| formula | system | theory | remark | result |
|---|---|---|---|---|
| solid Ru(C5H6ClO2)3 (C5H6ClO2 has SMILES CC(=O)C(Cl)=C(C)[O-]) | molecular crystal, SG C2/c, 2 f.u./primitive cell, hypothetical packing modeled on the Fe analog | PBE0-D4//rev-vdW-DF2 | the same calculation in rev-vdW-DF2 missed its lab check on differences between like compounds | static sublimation energy (no vibrations) 134.0 kJ/mol; sublimation enthalpy at 298 K (estimated as the static energy minus 2RT) 129.0 kJ/mol; D4 dispersion part of the static sublimation energy 159.4 kJ/mol |
| direct conversion of solid Ir4F20 into Ir4F20 vapor | molecular crystal, SG P21/c, 2 f.u./primitive cell, hypothetical packing modeled on the Rh analog | rev-vdW-DF2 | this method missed its lab check on differences between like compounds; this functional's sublimation energies depend on the pseudopotentials | static sublimation energy (no vibrations) 118.9 kJ/mol; sublimation enthalpy at 298 K 114.0 kJ/mol; energy to separate the crystal into unrelaxed molecules 120.3 kJ/mol; energy change of a free molecule on relaxing from its shape in the crystal -1.4 kJ/mol |
| sublimation 1/2 Al2(NHtBu)2Cl4(s) → AlC4Cl2H10N(g) | molecular crystal, SG P21/c, 2 f.u./primitive cell, hypothetical packing modeled on the Ga analog | r²SCAN-D4//rev-vdW-DF2 | the same calculation in rev-vdW-DF2 missed its lab check on differences between like compounds | static sublimation energy (no vibrations) 200.0 kJ/mol; sublimation enthalpy at 298 K 193.9 kJ/mol |
| solid V(thd)2O | molecular crystal, space group P21, 2 formula units per primitive cell, an ordered model of a disordered crystal | PBE0-D4//rev-vdW-DF2 | the same calculation in rev-vdW-DF2 missed its lab check on differences between like compounds | static sublimation energy (no vibrations) 125.4 kJ/mol; sublimation enthalpy at 298 K (estimated as the static energy minus 2RT) 120.4 kJ/mol; D4 dispersion part of the static sublimation energy 146.0 kJ/mol |
| solid Ni(C8H16N3S2)2 (C8H16N3S2 has SMILES CCN(CC)C([S-])=NC(=S)N(C)C) | molecular solid crystallizing in P21/c, primitive cell containing 2 formula units | rev-vdW-DF2 | this method missed its lab check on differences between like compounds; this functional's sublimation energies depend on the pseudopotentials | static sublimation energy (no vibrations) 224.3 kJ/mol; sublimation enthalpy at 298 K (estimated as the static energy minus 2RT) 219.4 kJ/mol; energy to separate the crystal into unrelaxed molecules 235.1 kJ/mol; energy change of a free molecule on relaxing from its shape in the crystal -10.8 kJ/mol |
| solid Ca(C9H19N4)2 (C9H19N4 has SMILES CC(=CC(C)=NN(C)C)[N-]N(C)C) | molecular solid crystallizing in P21/c, primitive cell containing 4 formula units | r²SCAN+rVV10//rev-vdW-DF2 | the same calculation in rev-vdW-DF2 missed its lab check on differences between like compounds | static sublimation energy (no vibrations) 152.3 kJ/mol; sublimation enthalpy at 298 K (estimated as the static energy minus 2RT) 147.4 kJ/mol |
| solid Ti(C13H14Si)(NMe2)2 (C13H14Si has SMILES c1c[cH-]c([Si]2(c3cc[cH-]c3)CCC2)c1) | molecular crystal, SG P-1, 2 f.u./primitive cell, hypothetical packing modeled on the Zr analog | r²SCAN+rVV10//rev-vdW-DF2 | the same calculation in rev-vdW-DF2 missed its lab check on differences between like compounds | static sublimation energy (no vibrations) 131.7 kJ/mol; sublimation enthalpy at 298 K (estimated as the static energy minus 2RT) 126.7 kJ/mol |
| solid In(C13H20N2O2)Cl (C13H20N2O2 has SMILES CC([O-])=CC(C)=NCCCN=C(C)C=C(C)[O-]) | molecular solid crystallizing in P-1, primitive cell containing 4 formula units | r²SCAN-D4//rev-vdW-DF2 | the same calculation in rev-vdW-DF2 missed its lab check on differences between like compounds | static sublimation energy (no vibrations) 144.7 kJ/mol; sublimation enthalpy at 298 K (estimated as the static energy minus 2RT) 139.7 kJ/mol; D4 dispersion part of the static sublimation energy 76.5 kJ/mol |
| crystalline Sn(C14H22N2) | molecular crystal, space group Cmcm, 2 formula units per primitive cell | r²SCAN+rVV10//rev-vdW-DF2 | the same calculation in rev-vdW-DF2 missed its lab check on differences between like compounds | static sublimation energy (no vibrations) 118.1 kJ/mol; sublimation enthalpy at 298 K 115.1 kJ/mol |
| the sublimation In2(C7H10F6NO2)2(Me)4(s) → In2(C7H10F6NO2)2(Me)4(g) (C7H10F6NO2 has SMILES COCCNCC([O-])(C(F)(F)F)C(F)(F)F) | molecular crystal, space group P21/c, 2 formula units per primitive cell | r²SCAN+rVV10//rev-vdW-DF2 | the same calculation in rev-vdW-DF2 missed its lab check on differences between like compounds | static sublimation energy (no vibrations) 184.5 kJ/mol; sublimation enthalpy at 298 K 177.9 kJ/mol |
| solid Ni(C12H28NP2Se2)2 (C12H28NP2Se2 has SMILES CC(C)P(=[Se])(N=P([Se-])(C(C)C)C(C)C)C(C)C) | molecular solid crystallizing in P-1, primitive cell containing 2 formula units | rev-vdW-DF2 | this method missed its lab check on differences between like compounds; this functional's sublimation energies depend on the pseudopotentials | static sublimation energy (no vibrations) 220.1 kJ/mol; sublimation enthalpy at 298 K (estimated as the static energy minus 2RT) 215.1 kJ/mol; energy to separate the crystal into unrelaxed molecules 227.0 kJ/mol; energy change of a free molecule on relaxing from its shape in the crystal -6.9 kJ/mol |
| sublimation Ir2(C3H3N2)2(CO)4(s) → Ir2(C3H3N2)2(CO)4(g) (C3H3N2 has SMILES c1cn[n-]c1) | molecular crystal, space group Pnma, 4 formula units per primitive cell, hypothetical packing copied from the Rh analogue | rev-vdW-DF2 | this method missed its lab check on differences between like compounds; this functional's sublimation energies depend on the pseudopotentials | static sublimation energy (no vibrations) 111.7 kJ/mol; sublimation enthalpy at 298 K (estimated as the static energy minus 2RT) 106.7 kJ/mol; energy to separate the crystal into unrelaxed molecules 116.8 kJ/mol; energy change of a free molecule on relaxing from its shape in the crystal -5.1 kJ/mol |